First-principles data

PBEsol+D3 predicts that Na4AuHCl2 (P2/m) has a m_e* of 0.27 m0.

r2SCAN+SOC gives Cs2SnH6 (P-3m1) a m_e* of 0.40 m0.

WC predicts that rock-salt lithium chloride (Fm-3m) has a m_e* of 0.46 m0.

DFT-PBEsol predicts that InAl4Sb5 (Imm2) (remark: doubtful) has a m_e* of 0.07 m0.

DFT-r2SCAN gives wolframite-type GaTaO4 (P2/c) a m_e* of 0.92 m0.

DFT-PBEsol gives Sc2Ti4O11 (C2/m) (remark: doubtful) a m_e* of 1.67 m0.

optPBE-vdW gives Ga3Al3P2As4 (P3m1) a m_e* of 0.10 m0.

rSCAN predicts that AlGa3Se6 (P1) has a m_e* of 0.21 m0.

DFT-PBEsol predicts that CaSnN2O8 (C2/m) has a m_e* of 0.63 m0.

r2SCAN+SOC gives Cd4ZnS3Se2 (R3m) a m_e* of 0.13 m0.

PBEsol+D3 predicts that Al3Ga5P3As4Sb (Pm) has a m_e* of 0.08 m0.

DFT-PBEsol gives Ba3SrMg2P4 (Cm) a m_e* of 0.38 m0.

DFT-r2SCAN gives RbAlSbH (P3m1) (remark: doubtful) a m_e* of 0.16 m0.

r2SCAN+D3(BJ) gives BaLuAgSe3 (Cmcm) a m_e* of 0.60 m0.

TM predicts that InScAl3Sb5 (Imm2) (remark: doubtful) has a m_e* of 1.16 m0.

r2SCAN+D3(BJ)-ATM gives Mg2In2S2Se3 (P-3m1) a m_e* of 0.17 m0.

r2SCAN+D3(BJ)-ATM predicts that BaAg2SiSe2Te2 (C2) has a m_e* of 0.43 m0.

DFT-r2SCAN predicts that CaInO6I (P312) has a m_e* of 0.48 m0.

DFT-PBEsol predicts that Al6Sn5 (R-3c) (remark: doubtful: the gap is so narrow that the bands may be inverted) has a m_e* of 0.18 m0.

DFT (LDA) predicts that InBr2I (C2/m) has a m_e* of 0.34 m0.

DFT-PBEsol predicts that BeHgS2 (I-42d) has a m_e* of 0.21 m0.

DFT-PBEsol gives SrCaWMoO8 (I-4) (remark: doubtful) a m_e* of 2.84 m0.

LAK predicts that Rb2TlI3 (Immm) (remark: doubtful) has a m_e* of 0.49 m0.

r2SCAN+D3(BJ) predicts that Ag2HgSiSeTe3 (Cm) (remark: doubtful) has a m_e* of 0.11 m0.